| Crystal | Symmetry | System | Method | Remark | Result |
|---|---|---|---|---|---|
| LiAgF2 | R-3m, no. 166 | - | LDA | - | volume 10.3 Å³/atom |
| Ba2O3 | I41md, no. 109 | - | PBE | doubtful | hole mass (harmonic mean over directions) 1.691 m_e |
| GeSi3O8 | C2/m, no. 12 | - | PBEsol | - | hole mass (harmonic mean over directions) 1.250 m_e |
| WSeTe | - | 2D form, +1% biaxial strain in its plane | PW91 | - | calculated smallest direct gap 1.386 eV |